Calculated properties

1. AlMgBa in #139: r²SCAN principal component of the electric field gradient at the barium site 1.40 ×10²¹ V/m², EFG asymmetry parameter η at the Ba site 0.00, magnitude of the Ba quadrupole coupling constant 7.99 MHz, highest-frequency Ba NQR line 4.00 MHz, principal component of the electric field gradient at the magnesium site 1.39 ×10²¹ V/m², EFG asymmetry parameter η at the Mg site 0.69